First-principles data

According to r2SCAN meta-GGA, the (10-10) facet of In2 Mg1 Sc3 [P-3m1] (8.6 Å thick) has an electronic density of states near the Fermi level (within about 0.2 eV) of 0.965 states/eV per atom.
According to HSEsol, a freestanding sheet of B1 Se1 Ta1 [R-3m] (2 ML) has an electronic density of states near the Fermi level (within about 0.2 eV) of 0.157 states/eV per atom.
According to r²SCAN+SOC, Ba1 Pt1 Ti1 [P4/nmm] has an electronic density of states near the Fermi level (within about 0.2 eV) of 1.146 states/eV per atom.
According to DFT-LDA, the (100) facet of Ir1 Ti2 [I4/mmm] (7.6 Å thick) has an electronic density of states near the Fermi level (within about 0.2 eV) of 1.165 states/eV per atom.
At the r²SCAN+SOC level, Ba1 Pd1 Si3 [I4mm] shows an electronic density of states near the Fermi level (within about 0.2 eV) of 0.366 states/eV per atom.
According to DFT (PBEsol), the (0001) facet of Ir2 Pt1 [P-3m1] (6.7 Å thick) has an electronic density of states near the Fermi level (within about 0.2 eV) of 1.662 states/eV per atom.
According to DFT (PBEsol), the (001) surface of Pd7InSb2As2 [C2/m] (15.1 Å film) (remark: doubtful) has an electronic density of states near the Fermi level (within about 0.2 eV) of 0.431 states/eV per atom.
At the DFT (PBEsol) level, the (110) facet of Ni4 Zn1 [I4/m] (11.8 Å thick) shows an electronic density of states near the Fermi level (within about 0.2 eV) of 1.428 states/eV per atom, a spin polarization ratio near the Fermi energy of -61.99 % and a largest single-site spin moment (m_max) of 0.556 Bohr magnetons.
According to r2SCAN meta-GGA, a film with its surfaces parallel to the (100) planes of Al1 Ga1 La1 Zn2 (film thickness ca. 10 Å, Miller indices {100} in the underlying tetragonal lattice, Pb substitution at the outermost Al positions) has an electronic density of states near the Fermi level (within about 0.2 eV) of 0.457 states/eV per atom.
At the r2SCAN meta-GGA level, the (100) facet of Ga1 Ni7 P2 [I4/mmm] (5.4 Å thick) shows an electronic density of states near the Fermi level (within about 0.2 eV) of 0.569 states/eV per atom.
At the HSE06 hybrid DFT level, a film with its surfaces parallel to the (11-20) planes of Ni1 Si2 Sr1 (about 10 Å thick, orientation given in the ordered crystal's axes, with platinum in place of the outermost nickel) (remark: doubtful) shows an electronic density of states near the Fermi level (within about 0.2 eV) of 0.294 states/eV per atom.
According to MVS, Ca5 Pd4 Rh1 [P4/mmm] has an electronic density of states near the Fermi level (within about 0.2 eV) of 0.381 states/eV per atom.
According to DFT (PBEsol), the (11-20) facet of Co2 P2 Zr1 [P-3m1] (7.3 Å thick) has an electronic density of states near the Fermi level (within about 0.2 eV) of 0.912 states/eV per atom.
According to DFT-LDA, the (010) surface of Zr2TiIr2In3 [Amm2] (19.3 Å film) has an electronic density of states near the Fermi level (within about 0.2 eV) of 0.576 states/eV per atom.
According to HSE06 hybrid DFT, the (101) surface of Pt3Ga [I4/mcm] (6.7 Å film) has an electronic density of states near the Fermi level (within about 0.2 eV) of 0.533 states/eV per atom.
According to DFT (PBEsol), the (0001) facet of Co4 Ni3 [P63/m] (9.9 Å thick) has an electronic density of states near the Fermi level (within about 0.2 eV) of 1.132 states/eV per atom and a largest single-site spin moment (m_max) of 1.795 Bohr magnetons.